Computed values

Crystal; Space group; System; Theory; Remark; Result
L12 Pd3Ti; -; Ni_Ti defect, 1 in 8; GGA-PBEsol; -; "spin polarisation near the Fermi level -19.90 %; net spin moment of the cell 1.2 μB; largest spin moment on one atom 0.786 μB"
Mo2S3Se5V2; Pm; Nb_Mo defect (next to 4 S and 2 Se), 1 in 4; r2SCAN+rVV10; -; "spin polarisation near the Fermi level -19.95 %; largest spin moment on one atom 0.902 μB"
CoAgCu4; P4mm; (110) surface, 7.3 Å film; GGA-PBEsol; doubtful; spin polarisation near the Fermi level -46.32 %
Br6Cs2Mo; Fm-3m; Te_Br defect, 1 in 24; r²SCAN; -; "spin polarisation near the Fermi level 94.78 %; net spin moment of the cell 7 μB; largest spin moment on one atom 1.663 μB"
NiPt5; -; (010) thin film, about 12 Å thick, with Cu for the outermost Pt; HSE; -; "spin polarisation near the Fermi level -1.72 %; largest spin moment on one atom 1.427 μB"
AsErPPd(1 0 0) surface; P4/nmm; 3.9 Å film; EV93; -; "spin polarisation near the Fermi level -79.18 %; largest spin moment on one atom 2.523 μB"
Fe5Co2Pt2Ni; P4mm; (110) surface, 7.6 Å film; r2SCAN+rVV10; doubtful; spin polarisation near the Fermi level -57.63 %
MoBiO4; Pnc2; -; r2SCAN+rVV10; -; "spin polarisation near the Fermi level 92.68 %; largest spin moment on one atom 0.549 μB"
CoNdSb2; P4/nmm; -; GGA-PBEsol; doubtful: the cells may be in different spin or electronic states, so their differences needn't come from the stated change; spin polarisation near the Fermi level 70.82 %
CoFeMn14; P4/mmm; -; GGA-PBEsol; doubtful; "spin polarisation near the Fermi level -6.10 %; largest spin moment on one atom 1.423 μB"
GaMnRh2(1 1 0) surface; Fm-3m; 4.2 Å film; r2SCAN+rVV10; -; "spin polarisation near the Fermi level 32.56 %; largest spin moment on one atom 4.159 μB"
Ag3Co2CuSn2; R-3m; -; HSE; doubtful; "spin polarisation near the Fermi level -11.56 %; largest spin moment on one atom 1.989 μB"
Fe3CoNi; P4mm; (110) surface, 3.5 Å film; HISS; doubtful; spin polarisation near the Fermi level 90.85 %
CoFeGaRh(1 1 0) surface; F-43m; 4.1 Å film; optPBE-vdW; doubtful; spin polarisation near the Fermi level -48.11 %
TlFeS2; C2/m; neutral S vacancy (site 1 of 2), 32-atom cell; GGA-PBEsol; doubtful; "spin polarisation near the Fermi level 3.53 %; net spin moment of the cell 2.4 μB; largest spin moment on one atom 2.169 μB"
Al3CoRu2; I4/mmm; Fe_Co defect, 25% Fe; mBEEF; -; "spin polarisation near the Fermi level -13.54 %; net spin moment of the cell 2.978 μB; largest spin moment on one atom 2.497 μB"
VIrCoAl; F-43m; neutral Ir-on-Al antisite, 32-atom cell; r²SCAN; doubtful: the average over energy may be far from the value at the Fermi level itself, and can even change the other way; spin polarisation near the Fermi level 54.67 %
CrPt4Cu3; C2/m; Au substituting for Cu (next to 4 Cr and 8 Pt), 1 in 12; HSE12s; doubtful: the average over energy may be far from the value at the Fermi level itself, and can even change the other way; spin polarisation near the Fermi level 11.21 %
In4IrSc5(1 1 0) surface; P4/mmm; 8.9 Å film; r²SCAN; -; spin polarisation near the Fermi level 1.59 %
CoHfF6; Fm-3m; neutral Co vacancy, 32-atom cell; r²SCAN; -; "spin polarisation near the Fermi level -69.94 %; net spin moment of the cell 11 μB; largest spin moment on one atom 3.089 μB"
normal spinel nickel aluminate; -; Mg_Ni defect, 1 in 4; r²SCAN; -; "spin polarisation near the Fermi level -100 %; net spin moment of the cell 6 μB; largest spin moment on one atom 1.678 μB"
Ti3VN4; Pm-3m; -; SCAN; -; "spin polarisation near the Fermi level 23.16 %; largest spin moment on one atom 1.746 μB"
Hf3MgPd12; P4/mmm; Co_Pd defect (site 1 of 5), 1 in 24; r²SCAN; -; "spin polarisation near the Fermi level -17.15 %; net spin moment of the cell 2.222 μB; largest spin moment on one atom 2.085 μB"
Al2CoCu2(1 1 0) surface; I4mm; 6.3 Å film; r²SCAN; doubtful; spin polarisation near the Fermi level -11.91 %